DFT results

We ran RPBE//r2SCAN+rVV10 on the reaction O-Ta(NtBu)(NMe2)2* + NH3 → O-Ta(NtBu)(NH2)(NMe2)* + HNMe2 (co-reactant's ligand exchange; following O-H* + Ta(NtBu)(NMe2)3 → O-Ta(NtBu)(NMe2)2* + HNMe2; the grafted Ta is bonded to one O of the surface) on low-cristobalite SiO2(101) carrying 4.9 single (Q³) SiOH groups per 100 Å² (calculated in a cell of 1.63 square nanometers) (remark: r2SCAN+rVV10 missed its lab check on barriers; a lower path may exist) and found that its barrier height ΔE‡ referenced to the adsorbed reactant state is 0.91 eV, its ETS relative to the separated reactants is 0.95 eV, its back-reaction barrier from the surface-bound products is 0.52 eV and its overall barrier height including desorption, max(Ej − Ei) over all states i and later states j is 0.95 eV.